Simulation summary

At the r²SCAN+U level, a (100) slab of melilite Sr₂CoSi₂O₇ (top layer O, then Sr) shows an on-site magnetic moment μ of the outermost Co atoms of 2.41 Bohr magnetons. According to r²SCAN+U, a (101) slab of olivine ferric phosphate (Pnma) (top layer 2 O, then O) has an on-site magnetic moment μ of the outermost Fe atoms of 3.87 Bohr magnetons. At the r2SCAN level, a (101) slab of tetragonal ZrFe₂Si₂ (I4/mmm) (top layer Si, then Fe) shows an on-site magnetic moment μ of the outermost Fe atoms of 2.60 Bohr magnetons. At the r²SCAN+rVV10 level, a (10-10) slab of hexagonal Y₆FeSb₂ (P-62m) (top layer Y, then Sb and Y) shows an on-site magnetic moment μ of the outermost Fe atoms of 2.69 Bohr magnetons.